First-principles data

When water attack on SiCl2(OH)-Cl with Si–Cl bond rupture in aqueous media (3 further explicit waters, in pure water, associative path) is calculated with ωB97M-V/C-PCM//B3LYP-D4 (remark: this method missed its lab check; the change with temperature is unreliable), the decadic logarithm of the Eyring–Polanyi rate per bond in s⁻¹ at 80 °C in neat water is 6.4 and the decadic logarithm of the Eyring–Polanyi rate per bond in s⁻¹ at 160 °C in neat water is 6.2. When the aqueous cleavage of the Si-H bond of Si(SiH3)(CH3)(OH)-H (a cluster model of silicon with carbon) by F⁻ (3 further explicit waters, etchant at 1 mol/L, associative path) is calculated with ωB97M-V/C-PCM//B3LYP-D4 (remark: this method missed its lab check; the change with temperature is unreliable), the log₁₀(k_TST/s⁻¹) per bond (80 °C, [etchant] = 1 M) is 0.2. We ran LC-ωPBE-D3(BJ)/SMD//B3LYP-D4 on aqueous-phase scission of the aluminum–oxygen bond in AlF2(H2O)-OAl(OH)2(H2O) (a molecular model for Al2O3) by H3PO4 (3 further explicit waters, etchant at 1 mol/L, a path on which the metal first binds the new group) (remark: this method missed its lab check; the change with temperature is unreliable; the metal has fewer neighbors than in many solids, so may react far more easily than its film; the metal may hold too few waters; ωB97M-V's barriers on metals are below measured ones; forms with a further bridge, which can be much lower, were left out) and found that its log₁₀(k_TST/s⁻¹) per bond (80 °C, [etchant] = 1 M) is 7.6 and its log₁₀(k_TST/s⁻¹) per bond (160 °C, [etchant] = 1 M) is 8.6. We ran r2SCAN-D4/SMD//B3LYP-D4 on H2PO4⁻ attack on a WO2(OH)-OWO2OH cluster representing WO3 with W–O bond rupture in aqueous medium (3 further explicit waters, etchant at 1 mol/L, a path on which the metal first binds the new group) (remark: this method missed its lab check; the change with temperature is unreliable; the metal has fewer neighbors than in many solids, so may react far more easily than its film; the metal may hold too few waters; ωB97M-V's barriers on metals are below measured ones; forms with a further bridge, which can be much lower, were left out) and found that its log₁₀(k_TST/s⁻¹) per bond (80 °C, [etchant] = 1 M) is 6.6 and its log₁₀(k_TST/s⁻¹) per bond (160 °C, [etchant] = 1 M) is 7.8. When HF2⁻ attack on a Si(OSiH3)2(OH)-OH cluster representing SiO2 with Si–O bond rupture in aqueous medium (3 further explicit waters, etchant at 1 mol/L, associative path) is calculated with PBE0-D3(BJ)/SMD//B3LYP-D4 (remark: this method missed its lab check; the change with temperature is unreliable), the log₁₀(k_TST/s⁻¹) per bond (80 °C, [etchant] = 1 M) is 2.8. When the aqueous cleavage of the B-O bond of [B(OH)F2-OSiH3]⁻ (a cluster model of borosilicate glass) by water (helped by H3PO4) (3 further explicit waters, etchant at 1 mol/L, dissociative path) is calculated with LC-ωPBE-D3(BJ)/SMD//B3LYP-D4 (remark: this method missed its lab check; the change with temperature is unreliable), the log₁₀(k_TST/s⁻¹) per bond (80 °C, [etchant] = 1 M) is -0.2 and the log₁₀(k_TST/s⁻¹) per bond (160 °C, [etchant] = 1 M) is 0.4. When the aqueous cleavage of the Si-N bond of SiF3-NHSiH3 (a cluster model of silicon nitride) by water (helped by NH4⁺) (3 further explicit waters, etchant at 1 mol/L, associative path) is calculated with PBE0-D3(BJ)/SMD//B3LYP-D4 (remark: this method missed its lab check; the change with temperature is unreliable; ωB97M-V's Si-N barriers are far below those from measured etch rates), the log₁₀(k_TST/s⁻¹) per bond (80 °C, [etchant] = 1 M) is 6.3. We ran ωB97M-V/C-PCM//B3LYP-D4 on the aqueous cleavage of the Si-F bond of Si(OSiH3)3-F (a cluster model of fluorinated SiO2) by OH⁻ (3 further explicit waters, etchant at 1 mol/L, associative path) (remark: this method missed its lab check; the change with temperature is unreliable; rough, as its top isn't a saddle) and found that its log₁₀(k_TST/s⁻¹) per bond (80 °C, [etchant] = 1 M) is 4.1. When aqueous-phase scission of the silicon–germanium bond in SiH2(GeH3)-GeH3 (a molecular model for SiGe) by HCl (3 further explicit waters, etchant at 1 mol/L, its parts already together, direct path with no adduct) is calculated with ωB97M-V/C-PCM//B3LYP-D4 (remark: this method missed its lab check; the change with temperature is unreliable; rough, as its top isn't a saddle; ωB97M-V's barriers for Ge and SiGe are far above those from measured etch rates), the lg(k/s⁻¹) per bond from Eyring theory at 80 °C and c(preassociated etchant) = 1 mol/L is -6.1. We ran PBE0-D3(BJ)/SMD//B3LYP-D4 on the aqueous Si(OH)3-OSi(OSiH3)3 + F⁻ reaction (Si–O cleavage, SiO2 cluster model) (3 further explicit waters, etchant at 1 mol/L, associative path) (remark: this method missed its lab check; the change with temperature is unreliable) and found that its log₁₀(k_TST/s⁻¹) per bond (80 °C, [etchant] = 1 M) is 4.2. When rupture of the silicon–oxygen bond of the low-k organosilicate model compound Si(CH3)2(OH)-OH by HF in an aqueous medium (3 further explicit waters, etchant at 1 mol/L, associative path) is calculated with LC-ωPBE-D3(BJ)/SMD//B3LYP-D4 (remark: this method missed its lab check; the change with temperature is unreliable), the log₁₀(k_TST/s⁻¹) per bond (80 °C, [etchant] = 1 M) is -1.9. When Si-O bond breaking by HF2⁻ in the water-solvated Si(CH3)(OH)2-OSiH3 cluster model of a low-permittivity organosilicate (3 further explicit waters, etchant at 1 mol/L, associative path) is calculated with PBE0-D3(BJ)/SMD//B3LYP-D4 (remark: this method missed its lab check; the change with temperature is unreliable), the log₁₀(k_TST/s⁻¹) per bond (80 °C, [etchant] = 1 M) is 2.1. When OH⁻ attack on a Sn(OH)3-OSn(OH)3 cluster representing SnO2 with Sn–O bond rupture in aqueous medium (4 further explicit waters, etchant at 1 mol/L, hydrolysis) is calculated with LC-ωPBE-D3(BJ)/SMD//B3LYP-D4 (remark: this method missed its lab check; the change with temperature is unreliable; the metal has fewer neighbors than in many solids, so may react far more easily than its film; the metal may hold too few waters; ωB97M-V's barriers on metals are below measured ones; forms with a further bridge, which can be much lower, were left out), the log₁₀(k_TST/s⁻¹) per bond (80 °C, [etchant] = 1 M) is 6.2. We ran r2SCAN-D4/SMD//B3LYP-D4 on OH⁻ attack on an In(OH)2(H2O)-PH2 cluster representing InP with In–P bond rupture in aqueous medium (3 further explicit waters, etchant at 1 mol/L, hydrolysis) (remark: this method missed its lab check; the change with temperature is unreliable; the metal has fewer neighbors than in many solids, so may react far more easily than its film; the metal may hold too few waters; ωB97M-V's barriers on metals are below measured ones) and found that its log₁₀(k_TST/s⁻¹) per bond (80 °C, [etchant] = 1 M) is -3.8. We ran LC-ωPBE-D3(BJ)/SMD//B3LYP-D4 on the aqueous cleavage of the Sc-O bond of ScF2(H2O)-OSc(OH)2(H2O) (a cluster model of Sc2O3) by water (3 further explicit waters, in pure water, hydrolysis) (remark: this method missed its lab check; the change with temperature is unreliable; the metal has fewer neighbors than in many solids, so may react far more easily than its film; the metal may hold too few waters; ωB97M-V's barriers on metals are below measured ones; forms with a further bridge, which can be much lower, were left out) and found that its decadic logarithm of the Eyring–Polanyi rate per bond in s⁻¹ at 80 °C in neat water is 4.9 and its decadic logarithm of the Eyring–Polanyi rate per bond in s⁻¹ at 160 °C in neat water is 6.2. When the aqueous cleavage of the Si-O bond of SiH(SiH3)2-OH (a cluster model of silicon) by HF (3 further explicit waters, etchant at 1 mol/L, associative path) is calculated with r2SCAN-D4/SMD//B3LYP-D4 (remark: this method missed its lab check; the change with temperature is unreliable), the log₁₀(k_TST/s⁻¹) per bond (80 °C, [etchant] = 1 M) is 3.5. When HF2⁻ attack on a GeH(SiH3)(OH)-SiH3 cluster representing SiGe with Ge–Si bond rupture in aqueous medium (3 further explicit waters, etchant at 1 mol/L, direct path with no adduct) is calculated with PBE0-D3(BJ)/SMD//B3LYP-D4 (remark: this method missed its lab check; the change with temperature is unreliable; ωB97M-V's barriers for Ge and SiGe are far above those from measured etch rates), the log₁₀(k_TST/s⁻¹) per bond (80 °C, [etchant] = 1 M) is -9.8. When HF2⁻ attack on a GeH3-SiH3 cluster representing SiGe with Ge–Si bond rupture in aqueous medium (3 further explicit waters, etchant at 1 mol/L, direct path with no adduct) is calculated with DLPNO-CCSD(T)/CBS//B3LYP-D4 plus ωB97M-V/SMD solvation (remark: this method missed its lab check; the change with temperature is unreliable; ωB97M-V's barriers for Ge and SiGe are far above those from measured etch rates), the log₁₀(k_TST/s⁻¹) per bond (80 °C, [etchant] = 1 M) is -14.3. When the aqueous cleavage of the Si-As bond of SiH2(OH)-AsH2 (a cluster model of arsenic-doped silicon) by HF2⁻ (3 further explicit waters, etchant at 1 mol/L, associative path) is calculated with ωB97M-V/C-PCM//B3LYP-D4 (remark: this method missed its lab check; the change with temperature is unreliable), the log₁₀(k_TST/s⁻¹) per bond (80 °C, [etchant] = 1 M) is 4.4. We ran r2SCAN-D4/SMD//B3LYP-D4 on the aqueous cleavage of the Sb-O bond of Sb(OH)2-OSb(OH)2 (a cluster model of the native oxide of a III-V compound of Sb) by HCl (3 further explicit waters, etchant at 1 mol/L, its parts already together, associative path) (remark: this method missed its lab check; the change with temperature is unreliable) and found that its lg(k/s⁻¹) per bond from Eyring theory at 80 °C and c(preassociated etchant) = 1 mol/L is 10.2. When Ge–H bond scission by HF(aq) in the GeH(SiH3)F–H cluster model of SiGe (3 further explicit waters, etchant at 1 mol/L, associative path) is calculated with DLPNO-CCSD(T)/CBS//B3LYP-D4 plus ωB97M-V/SMD solvation (remark: this method missed its lab check; the change with temperature is unreliable; ωB97M-V's barriers for Ge and SiGe are far above those from measured etch rates), the log₁₀(k_TST/s⁻¹) per bond (80 °C, [etchant] = 1 M) is -10.1. We ran r2SCAN-D4/SMD//B3LYP-D4 on aqueous-phase scission of the tin–oxygen bond in Sn(OH)3-OSn(OH)3 (a molecular model for SnO2) by HF (2 further explicit waters, etchant at 1 mol/L, a path on which the metal first binds the new group) (remark: this method missed its lab check; the change with temperature is unreliable; the metal has fewer neighbors than in many solids, so may react far more easily than its film; the metal may hold too few waters; ωB97M-V's barriers on metals are below measured ones; forms with a further bridge, which can be much lower, were left out) and found that its log₁₀(k_TST/s⁻¹) per bond (80 °C, [etchant] = 1 M) is 6.4. We ran r2SCAN-D4/SMD//B3LYP-D4 on the aqueous cleavage of the Si-N bond of Si(NH2)2(OH)-NHSiH3 (a cluster model of silicon nitride) by water (helped by NH4⁺) (3 further explicit waters, etchant at 1 mol/L, associative path) (remark: this method missed its lab check; the change with temperature is unreliable; ωB97M-V's Si-N barriers are far below those from measured etch rates) and found that its log₁₀(k_TST/s⁻¹) per bond (80 °C, [etchant] = 1 M) is 5.4. We ran LC-ωPBE-D3(BJ)/SMD//B3LYP-D4 on H3PO4-mediated Si–N bond scission in aqueous solution at a SiH-NH vertex of the Si4(NH)6 cage (silicon nitride cluster model, H on the other vertices) (3 further explicit waters, etchant at 1 mol/L, direct path with no adduct) (remark: this method missed its lab check; the change with temperature is unreliable; ωB97M-V's Si-N barriers are far below those from measured etch rates) and found that its log₁₀(k_TST/s⁻¹) per bond (80 °C, [etchant] = 1 M) is 10.5 and its log₁₀(k_TST/s⁻¹) per bond (160 °C, [etchant] = 1 M) is 9.5. We ran LC-ωPBE-D3(BJ)/SMD//B3LYP-D4 on the oxidation by aqueous H2O2 of the Si–Si bond in silicon modeled as a Si(OH)3–SiH3 cluster (no further explicit waters, etchant at 1 mol/L, multistep oxidation) (remark: this method missed its lab check; the change with temperature is unreliable) and found that its log₁₀(k_TST/s⁻¹) per bond (80 °C, [etchant] = 1 M) is -7.1. We ran LC-ωPBE-D3(BJ)/SMD//B3LYP-D4 on the aqueous cleavage of the In-O bond of In(OH)2(H2O)-OSn(OH)3 (a cluster model of an oxide of In, Ga, Zn or Sn, such as IGZO or ITO) by H3PO4 (3 further explicit waters, etchant at 1 mol/L, a path on which the metal first binds the new group) (remark: this method missed its lab check; the change with temperature is unreliable; the metal has fewer neighbors than in many solids, so may react far more easily than its film; the metal may hold too few waters; ωB97M-V's barriers on metals are below measured ones; forms with a further bridge, which can be much lower, were left out) and found that its log₁₀(k_TST/s⁻¹) per bond (80 °C, [etchant] = 1 M) is 6.2 and its log₁₀(k_TST/s⁻¹) per bond (160 °C, [etchant] = 1 M) is 7.4. When the aqueous cleavage of the Si-O bond of Si(OSiH3)2(OH)-OSiH3 (a cluster model of SiO2) by HF with H3O⁺ (3 further explicit waters, etchant at 1 mol/L, its parts already together, associative path) is calculated with LC-ωPBE-D3(BJ)/SMD//B3LYP-D4 (remark: this method missed its lab check; the change with temperature is unreliable), the lg(k/s⁻¹) per bond from Eyring theory at 80 °C and c(preassociated etchant) = 1 mol/L is 0.1. We ran r2SCAN-D4/SMD//B3LYP-D4 on Si–N bond cleavage in Si(NH2)2(OH)-NHSiH3 (silicon nitride cluster model) via acid hydrolysis with aqueous H3O⁺ (no further explicit waters, etchant at 1 mol/L, associative path) (remark: this method missed its lab check; the change with temperature is unreliable; probably overstates the barrier, as another protonated group would leave first; with so few waters the separated reactants lie too high, so the etchant seems too reactive; ωB97M-V's Si-N barriers are far below those from measured etch rates) and found that its log₁₀(k_TST/s⁻¹) per bond (80 °C, [etchant] = 1 M) is -3.9 and its log₁₀(k_TST/s⁻¹) per bond (160 °C, [etchant] = 1 M) is -0.8. We ran r2SCAN-D4/SMD//B3LYP-D4 on the aqueous SiF3-H + HF2⁻ reaction (Si-H bond broken) (3 further explicit waters, etchant at 1 mol/L, associative path) (remark: this method missed its lab check; the change with temperature is unreliable; rough, as its top isn't a saddle) and found that its log₁₀(k_TST/s⁻¹) per bond (80 °C, [etchant] = 1 M) is 7.7. When Si–Ge scission in SiGe by F⁻(aq) with NH4⁺(aq) (cluster model: SiH2(GeH3)-GeH3) (3 further explicit waters, etchant at 1 mol/L, its parts already together, direct path with no adduct) is calculated with ωB97M-V/C-PCM//B3LYP-D4 (remark: this method missed its lab check; the change with temperature is unreliable; rough, as its top isn't a saddle; a lower path may exist; ωB97M-V's barriers for Ge and SiGe are far above those from measured etch rates), the lg(k/s⁻¹) per bond from Eyring theory at 80 °C and c(preassociated etchant) = 1 mol/L is -3.0. We ran r2SCAN-D4/SMD//B3LYP-D4 on the aqueous cleavage of the Si-O bond of Si(CH3)3-OH (a cluster model of a low-k organosilicate) by F⁻ (3 further explicit waters, etchant at 1 mol/L, associative path) (remark: this method missed its lab check; the change with temperature is unreliable) and found that its log₁₀(k_TST/s⁻¹) per bond (80 °C, [etchant] = 1 M) is -1.9. When HF-mediated B–F bond scission of [B(OH)2F-F]⁻ by water in aqueous medium (3 further explicit waters, etchant at 1 mol/L, dissociative path) is calculated with LC-ωPBE-D3(BJ)/SMD//B3LYP-D4 (remark: this method missed its lab check; the change with temperature is unreliable), the log₁₀(k_TST/s⁻¹) per bond (80 °C, [etchant] = 1 M) is 0.9.